Calculated properties

compound & case & functional & remark & result \\
\hline
a bilayer of MoSiGeN4 (N-Si-N-Mo-N-Ge-N from the bottom) on WSi2N4 in AbBcBbA BcCaCcB stacking & sites lettered from the bottom, anions in capitals, strained to a common lattice & rev-vdW-DF2 & not checked against measurements & d_int (distance between the layers' facing atomic planes) 2.995 angstrom; potential step (top vacuum minus bottom vacuum) -418.4 mV; rigid-layer shear (C) mode frequency 15.8 cm^-1; ω_LBM (rigid layers) 28.4 cm^-1 \\
bilayer of GaSe-type GaInS2 (S-Ga-In-S from the bottom) on GaSe in AbbA BccB stacking & sites lettered from the bottom, anions in capitals, strained to a common lattice & LDA & not checked against measurements & d_int (distance between the layers' facing atomic planes) 3.003 angstrom; potential step (top vacuum minus bottom vacuum) -421.0 mV; rigid-layer shear (C) mode frequency 15.9 cm^-1; ω_LBM (rigid layers) 26.6 cm^-1 \\
α-In2Se3-structured bilayer In2S3 with cation coordination 6-4-4-6 and site sequence AcBbA BcCaB from bottom to top & at -4% biaxial strain, sites lettered from the bottom, anions in capitals & r2SCAN+rVV10 & not checked against measurements; a layer's own planes slip at some shifts, so it may keep its form only by symmetry & d_int (distance between the layers' facing atomic planes) 3.088 angstrom; potential step (top vacuum minus bottom vacuum) 2.4 mV; rigid-layer shear (C) mode frequency 13.1 cm^-1; ω_LBM (rigid layers) 24.8 cm^-1; change in average atomic-site electrostatic potential from the bottom layer to the top layer 1.9 mV; bottom-to-top interlayer electron transfer Δn 0.19 ×10¹² cm⁻² \\
a parallel bilayer of GaSe-type AlSe on ZrS2 in AbC AbbA stacking & sites lettered from the bottom, anions in capitals, strained to a common lattice & optB86b-vdW & not checked against measurements; sensitive to the choice of valence shells & d_int (distance between the layers' facing atomic planes) 3.061 angstrom \\